{"compound": "Sc2Au2Cd3", "space_group": "R-3m, no. 166", "system": "-1.2% biaxial strain parallel to (0001)", "method": "DFT-r2SCAN", "DOS near E_F (about ±0.2 eV) [states/eV per atom]": 0.419, "strain energy E_s [meV/atom]": 3.828, "avg. in-plane stress (+ = tension) [GPa]": -2.330}
{"compound": "SrCa4Ag5", "space_group": "P4/mmm, no. 123", "system": "-0.5% biaxial strain parallel to (001)", "method": "DFT-HSE06", "DOS near E_F (about ±0.2 eV) [states/eV per atom]": 0.609}
{"compound": "BaCuZn2", "space_group": "R3m, no. 160", "method": "DFT-PBEsol", "DOS near E_F (about ±0.2 eV) [states/eV per atom]": 0.598, "mean Fermi speed [10⁵ m/s]": 5.308, "energy per atom referenced to the Cmcm structure [meV/atom]": 6.44}
{"compound": "lanthanum", "space_group": "Im-3m, no. 229", "method": "PBEsol+SOC", "DOS near E_F (about ±0.2 eV) [states/eV per atom]": 2.973, "mean Fermi speed [10⁵ m/s]": 2.786}
{"compound": "FePd6Ni2", "space_group": "Fmmm, no. 69", "system": "+1.2% biaxial strain parallel to (001)", "method": "BEEF-vdW", "DOS near E_F (about ±0.2 eV) [states/eV per atom]": 0.869, "degree of spin polarisation around E_F [%]": -59.83, "maximum atom-resolved spin moment [μB]": 3.172}
{"compound": "LaAu2ZnGe", "space_group": "P4/nmm, no. 129", "system": "constrained to the LaAu2ZnSn lattice", "method": "DFT-r2SCAN", "remark": "doubtful", "DOS near E_F (about ±0.2 eV) [states/eV per atom]": 0.391}
{"compound": "Ti2NbMn3", "space_group": "P4/mmm, no. 123", "system": "uniaxial strain ∥ [001]: -2.25%, transverse dimensions constant", "method": "MS-B86bl", "remark": "doubtful: the k-mesh, or the interpolation on it, may be too coarse", "DOS near E_F (about ±0.2 eV) [states/eV per atom]": 0.952}
{"compound": "CdPd5AlGa", "space_group": "I4mm, no. 107", "method": "SCAN", "DOS near E_F (about ±0.2 eV) [states/eV per atom]": 0.335}
{"compound": "V3Re5", "space_group": "P4/mmm, no. 123", "method": "MGGAC", "DOS near E_F (about ±0.2 eV) [states/eV per atom]": 0.688}
{"compound": "perovskite-type Mn4C", "system": "uniaxial strain ∥ [001]: +3.6%, transverse dimensions constant", "method": "DFT-r2SCAN", "DOS near E_F (about ±0.2 eV) [states/eV per atom]": 0.938, "degree of spin polarisation around E_F [%]": -26.60, "maximum atom-resolved spin moment [μB]": 3.988}
{"compound": "Cu3Se2", "space_group": "R32, no. 155", "system": "pressurized to 8 GPa", "method": "DFT-PBEsol", "DOS near E_F (about ±0.2 eV) [states/eV per atom]": 0.773}
{"compound": "NiSbSn", "space_group": "R-3m, no. 166", "method": "DFT (LDA)", "DOS near E_F (about ±0.2 eV) [states/eV per atom]": 0.526}
{"compound": "Y3FeIn5", "space_group": "P-62m, no. 189", "method": "WC", "remark": "not the ground state", "DOS near E_F (about ±0.2 eV) [states/eV per atom]": 0.800, "degree of spin polarisation around E_F [%]": -58.07, "maximum atom-resolved spin moment [μB]": 1.785}
{"compound": "Nb2Ni2Zn3", "space_group": "C2/m, no. 12", "method": "DFT-PBEsol", "DOS near E_F (about ±0.2 eV) [states/eV per atom]": 0.650}
{"compound": "AgCu2Bi4", "space_group": "R-3m", "method": "DFT-r2SCAN", "DOS near E_F (about ±0.2 eV) [states/eV per atom]": 0.440}
{"compound": "YFeGa", "space_group": "P4/nmm, no. 129", "system": "-1% biaxial strain parallel to (110)", "method": "DFT-r2SCAN", "DOS near E_F (about ±0.2 eV) [states/eV per atom]": 0.562, "strain energy E_s [meV/atom]": 2.435, "avg. in-plane stress (+ = tension) [GPa]": -1.973}
{"compound": "W2V2CN3", "space_group": "Cmmm, no. 65", "method": "MVS", "DOS near E_F (about ±0.2 eV) [states/eV per atom]": 0.693}
{"compound": "VPd7Ge2", "space_group": "I4/mmm", "method": "DFT-PBEsol", "DOS near E_F (about ±0.2 eV) [states/eV per atom]": 0.582, "degree of spin polarisation around E_F [%]": 48.80, "maximum atom-resolved spin moment [μB]": 1.239}
{"compound": "HfTiSi", "space_group": "P4/nmm", "method": "HISS", "DOS near E_F (about ±0.2 eV) [states/eV per atom]": 0.577}
{"compound": "CoNiSn", "space_group": "F-43m, no. 216", "method": "PBEsol+SOC", "remark": "not the ground state", "DOS near E_F (about ±0.2 eV) [states/eV per atom]": 1.797, "maximum atom-resolved spin moment [μB]": 1.281, "max. abs. orbital moment on a single atom [μB]": 0.170}
{"compound": "MgPtNiIn", "space_group": "F-43m, no. 216", "system": "-1% [111] uniaxial strain", "method": "vdW-DF3-opt2", "DOS near E_F (about ±0.2 eV) [states/eV per atom]": 0.504, "mean Fermi speed [10⁵ m/s]": 6.807, "strain energy E_s [meV/atom]": 0.984, "uniaxial stress (tension positive) [GPa]": -1.903}
{"compound": "Nb3Si2", "space_group": "P4/mbm", "method": "DFT-PBEsol", "DOS near E_F (about ±0.2 eV) [states/eV per atom]": 0.699, "shear modulus (VRH average) [GPa]": 119.6, "Hill Young's modulus E_H [GPa]": 300.6, "C11 [GPa]": 364.4, "C12 [GPa]": 141.2, "C13 [GPa]": 135.8}
{"compound": "Nb3Au", "space_group": "P4/nmm, no. 129", "method": "HSE12", "DOS near E_F (about ±0.2 eV) [states/eV per atom]": 0.627}
{"compound": "MoWSb3", "space_group": "Cm", "system": "at 4 GPa", "method": "SOGGA11", "DOS near E_F (about ±0.2 eV) [states/eV per atom]": 0.434}
{"compound": "TiSnS2Se2", "space_group": "C2/m, no. 12", "system": "(100) plane strained biaxially by +1.6%, remaining dimensions unchanged", "method": "DFT-HSE06", "DOS near E_F (about ±0.2 eV) [states/eV per atom]": 0.108}
{"compound": "LiMgLa2Ru2Si4", "space_group": "C222, no. 21", "system": "+1.5% biaxial strain parallel to (001)", "method": "DFT (LDA)", "DOS near E_F (about ±0.2 eV) [states/eV per atom]": 0.779}
{"compound": "Ir4MgZnHf2", "space_group": "I4/mmm, no. 139", "method": "WC", "DOS near E_F (about ±0.2 eV) [states/eV per atom]": 0.160}
{"compound": "Mg2Sc2Hf", "space_group": "I4/mmm, no. 139", "method": "OFR2", "DOS near E_F (about ±0.2 eV) [states/eV per atom]": 0.793}
{"compound": "PtGe3Ni2Si3", "space_group": "Amm2", "method": "DFT (LDA)", "DOS near E_F (about ±0.2 eV) [states/eV per atom]": 0.397}
{"compound": "NbFe4Rh", "space_group": "F-43m, no. 216", "system": "ferromagnetic alignment", "method": "SCAN+rVV10", "DOS near E_F (about ±0.2 eV) [states/eV per atom]": 0.901, "degree of spin polarisation around E_F [%]": -50.22, "maximum atom-resolved spin moment [μB]": 2.510}
{"compound": "Co3Pd", "space_group": "P-6m2, no. 187", "system": "constrained to the Co3Ni lattice", "method": "WC", "DOS near E_F (about ±0.2 eV) [states/eV per atom]": 0.869, "mean Fermi speed [10⁵ m/s]": 3.352, "degree of spin polarisation around E_F [%]": -59.07, "maximum atom-resolved spin moment [μB]": 1.627}
{"compound": "B2 lead sulphide", "method": "DFT-PBEsol", "DOS near E_F (about ±0.2 eV) [states/eV per atom]": 0.339, "mean Fermi speed [10⁵ m/s]": 5.124}